Calculations on triclinic ordered Al0.375Ga0.625P0.5As0.5 (space group P-1) with DFT-r2SCAN yield a N(E) within ~0.4 eV of EF of 0.292 states/eV per atom.

Calculations on a neutral P-on-Ge antisite defect in tetragonal ordered ZrCuGe0.5Si0.5P (space group P-4m2) (32-atom supercell) with DFT-PBEsol yield a N(E) within ~0.4 eV of EF of 0.232 states/eV per atom.

Calculations on Au substituting for In in A15 Nb3In (12.5% Au doping) with HSEsol yield a N(E) within ~0.4 eV of EF of 0.943 states/eV per atom.

With vdW-DF-cx, we obtain for Rb2VCl5Br (space group I4mm) a N(E) within ~0.4 eV of EF of 0.447 states/eV per atom, a spin polarization ratio near the Fermi energy of 99.54 % and a highest spin moment of any atom of 1.028 Bohr magnetons.

With optB88-vdW, we obtain for monoclinic MoReS3Se (space group Cm) (remark: doubtful: the average over energy may be far from the value at the Fermi level itself, and can even change the other way) a N(E) within ~0.4 eV of EF of 0.441 states/eV per atom.

Calculations on a neutral Ge vacancy (site 1 of 2) in Si3CGe2 (space group P3m1) (24-atom cell) with DFT-PBEsol yield a N(E) within ~0.4 eV of EF of 0.251 states/eV per atom.

With DFT-PBEsol, we obtain for Cu substituting for Au (6-fold site) in Au7ZnIn2Sb2 (space group Fmmm) (1 in 14) (remark: doubtful: it relaxed to a cell whose proportions differ from the given one's by over 8%) a N(E) within ~0.4 eV of EF of 0.363 states/eV per atom.

With DFT-PBEsol, we obtain for a neutral Pd-on-Al antisite in Zr3PdNiCuAl3 (space group P-6) (27-atom cell) a N(E) within ~0.4 eV of EF of 0.715 states/eV per atom.

Calculations on Sn substituting for V in Ta6VRu (space group I4/mmm) (1 in 4) with DFT-HSE06 yield a N(E) within ~0.4 eV of EF of 0.684 states/eV per atom.

With mBEEF, we obtain for monoclinic tungsten diphosphide (space group C2/m) a N(E) within ~0.4 eV of EF of 0.301 states/eV per atom.

Calculations on Ga substituting for Ni in hexagonal Nb3NiS6 (space group P6322) (1/4 substitution) with BEEF-vdW yield a N(E) within ~0.4 eV of EF of 0.451 states/eV per atom, a spin polarization ratio near the Fermi energy of -2.51 %, a cell spin magnetic moment of 4.84 Bohr magnetons and a highest spin moment of any atom of 0.904 Bohr magnetons.

With DFT-PBEsol, we obtain for Pd2SeS (space group P42) a N(E) within ~0.4 eV of EF of 0.383 states/eV per atom and a formation energy referenced to the P42/m phases of PdSe and PdS of 24.91 meV/atom.